First-principles data

HSE06 gives a silicon-on-aluminum substitution paired with a zinc-on-aluminum substitution in wurtzite AlN (P63mc) (charge +1, spin 1/2, about C1 symmetry, nucleus: N with 3 Al at 1.90 to 1.91 Å and 1 Zn at 2.22 Å, with the most spin) an a_iso(¹⁴N) of 17.8 MHz, a nitrogen-14 anisotropic hyperfine parameter (A∥ − a)/2 of 29.5 MHz, a ¹⁴N nuclear quadrupole coupling constant of 5.37 MHz, a η of 0.02, a spin-up minus spin-down electron count in the atom's Voronoi cell of 0.617 electrons and a net s-electron spin within the atom's projector augmented-wave sphere of 0.014 electrons.